InGaZnO4 (space group P2/m, No. 10), complex of substitutional Si on the Ga site and a missing Ga atom, Ga and Zn ordered in rows, charge -1, spin 1/2, about C1 symmetry, nucleus: Zn with 4 O at 1.97 to 2.00 Å, 2.0 Å from the atom with the most spin | DD-PBE0 on HSE06 geometries (remark: this charge is never the stable one) | ⁶⁷Zn quadrupolar coupling constant CQ: 10.2 MHz | N↑ − N↓ in the atom's Voronoi cell: 0.002 electrons
wurtzite ZnO (space group P63mc, No. 186), missing Zn atom, charge +1, spin 3/2, about C3v symmetry, nucleus: Zn with 4 O at 1.94 to 2.00 Å, 2.0 Å from the atom with the most spin, mean of 6 alike | HSE06 hybrid DFT | ⁶⁷Zn quadrupolar coupling constant CQ: 17.0 MHz | quadrupolar asymmetry parameter ηQ: 0.30 | N↑ − N↓ in the atom's Voronoi cell: 0.005 electrons | s-projected spin magnetization within the atom's PAW sphere: -0.005 electrons | local p-channel spin population (PAW-sphere projection): -0.006 electrons | atomic d spin population ρd (PAW sphere): 0.016 electrons